HfBaSbP (space group Cm) by r2SCAN+SOC (remark: doubtful: it includes the strain energy of another functional's geometry) → formation energy referenced to the R-3m phases of BaHfP2 and BaHfSb2 37.52 meV per atom